La4Zn2O (I4/mmm), (001) surface, 7.3 Å film by MACE-MPA-0 (machine-learned potential) -> surface energy 0.6 J/m²